Calculated properties

## K2ZnSiS4 in I-4
PBEsol results
lowest optical phonon at the zone centre (negative if imaginary): 66.31 cm⁻¹
mean electronic relative permittivity: 4.515
long-wavelength refractive index (mean over directions): 2.125
birefringence (extraordinary less ordinary index): -0.082

## orthorhombic Cu3Al in Imm2
r2SCAN results
lowest optical phonon at the zone centre (negative if imaginary): 96.79 cm⁻¹

## La4Ru4Si3Ge in I4mm
r2SCAN results
lowest optical phonon at the zone centre (negative if imaginary): 84.93 cm⁻¹

## monoclinic Ba2Cu2Cd2S5 in C2/m, +1% uniaxial strain along [001]
r2SCAN results
lowest optical phonon at the zone centre (negative if imaginary): 40.44 cm⁻¹
mean electronic relative permittivity: 6.176
long-wavelength refractive index (mean over directions): 2.485

## rhombohedral HInSe2 in R3m
PBEsol results
lowest optical phonon at the zone centre (negative if imaginary): 100.5 cm⁻¹

## Ba2RuInO6 in Fm-3m, +0.5% biaxial strain in the (111) plane
PBEsol results
remark: not the ground state
lowest optical phonon at the zone centre (negative if imaginary): -53.61 cm⁻¹

## trigonal CaMg2P2 in P-3m1, -3.6% uniaxial strain along [0001], other dimensions held
r2SCAN results
lowest optical phonon at the zone centre (negative if imaginary): 176.8 cm⁻¹

## cubic Ba2ZrMnO6 in Fm-3m
r2SCAN results
remark: not the ground state
lowest optical phonon at the zone centre (negative if imaginary): 130.8 cm⁻¹

## trigonal BaSr2TiSn2O9 in P3m1
PBEsol results
lowest optical phonon at the zone centre (negative if imaginary): -105.2 cm⁻¹

## monoclinic ZnHg4SSeTe3 in Cm
PBEsol results
lowest optical phonon at the zone centre (negative if imaginary): 19.81 cm⁻¹

## tetragonal KTaN2 in I-42d
PBEsol results
lowest optical phonon at the zone centre (negative if imaginary): 79.32 cm⁻¹
mean electronic relative permittivity: 5.568
long-wavelength refractive index (mean over directions): 2.360
birefringence (extraordinary less ordinary index): 0.069

## monoclinic AgSeO3 in P2_1/m, +1.5% biaxial strain in the (001) plane
PBEsol results
lowest optical phonon at the zone centre (negative if imaginary): -96.60 cm⁻¹

## Ba4SrO5 in I4/m, +3.38% shear strain between [110] and [001]
PBEsol results
lowest optical phonon at the zone centre (negative if imaginary): 51.56 cm⁻¹
mean electronic relative permittivity: 4.230
long-wavelength refractive index (mean over directions): 2.057

## LaZn2HgSi in I4mm
PET-OMat-S (machine-learned potential) results
lowest optical phonon at the zone centre (negative if imaginary): 58.19 cm⁻¹

## tetragonal Li2ScBS4 in I-4
HSE06 results
lowest optical phonon at the zone centre (negative if imaginary): 117.0 cm⁻¹

## trigonal SrCd2F6 in P-31m
r2SCAN+D3(BJ) results
lowest optical phonon at the zone centre (negative if imaginary): 52.81 cm⁻¹
mean electronic relative permittivity: 2.227
long-wavelength refractive index (mean over directions): 1.492
birefringence (extraordinary less ordinary index): -0.050